First-principles data

Formula, Symmetry, Case, Method, Remark, Result
HfZr6N7, C2/m, "neutral antisite Hf on the Zr sublattice (site 3 of 3), 28 atoms per supercell", hybrid DFT (HSE06), -, density of states within about 0.4 eV of the Fermi level 0.267 states/eV per atom
BaCu2Ga5, C2/m, -, DFT-PBEsol, -, density of states within about 0.4 eV of the Fermi level 0.317 states/eV per atom
MgRuIrSn, F-43m, "Sb atom occupying a Sn lattice site, Sb doping level: 12.5%", DFT-PBEsol, -, density of states within about 0.4 eV of the Fermi level 0.400 states/eV per atom
LuLaO2, R-3m, "neutral O monovacancy, 28 atoms per supercell", DFT-PBEsol, -, density of states within about 0.4 eV of the Fermi level 0.320 states/eV per atom
ZrNbSi2As2, P4mm, -, hybrid DFT (HSE06), -, density of states within about 0.4 eV of the Fermi level 0.219 states/eV per atom
TaV2Fe3, P4/mmm, "neutral Ta monovacancy, 24 atoms per supercell", DFT (LDA), doubtful, density of states within about 0.4 eV of the Fermi level 1.336 states/eV per atom
Y5Ge3O, P63/mcm, "S atom occupying an O lattice site, 1-in-4 replacement", WC, -, density of states within about 0.4 eV of the Fermi level 0.443 states/eV per atom
CrNbCN, R3m, -, hybrid DFT (HSE06), -, density of states within about 0.4 eV of the Fermi level 0.141 states/eV per atom; spin polarisation near the Fermi level -90.57 %; largest spin moment on one atom 2.419 μB